optB88-vdW//r2SCAN+rVV10 predicts that the reaction Ru(chd)(CO)2* + H2 → Ru(chd)(CO)(H2)* + CO (with the co-reactant's H-H bond parted) on amorphous SiO2 with 4.1 OH per nm², carrying the product of Ru(chd)(CO)3 → Ru(chd)(CO)2* + CO (1.45 nm² periodic slab model) (remark: not checked against measurements; a higher saddle may lie on the way; one patch of a glass that a learned potential made; the precursor's own reaction is doubtful; the slab has a lower form) has an activation barrier (from the adsorbed state) of 1.39 eV, a transition-state energy (relative to the separated reactants) of 1.36 eV and a largest barrier from a minimum on the path itself of 1.53 eV.